## BaCa2GaO4F (space group I4/mcm), (001)-plane biaxial strain: -1%
PET-OMat-S (machine-learned potential) results
energy relative to the unstrained cell: 1.743 meV/atom
mean in-plane stress, positive in tension: -2.011 GPa

## TaWMo2Co12 (space group P-6m2), (0001)-plane biaxial strain: +1%
EAM (force field) results
energy relative to the unstrained cell: 2.579 meV/atom
mean in-plane stress, positive in tension: 3.314 GPa

## ordered BaAl0.5Ga0.5SnH (space group P3m1), +0.75% uniaxial deformation along [0001]
GGA-PBEsol results
energy relative to the unstrained cell: 0.115 meV/atom
uniaxial stress, positive in tension: 0.309 GPa

## C16H4Br4N4 (space group P-1), (100)-plane biaxial strain: +3.6%
rVV10 results
energy relative to the unstrained cell: 3.321 meV/atom
mean in-plane stress, positive in tension: 0.876 GPa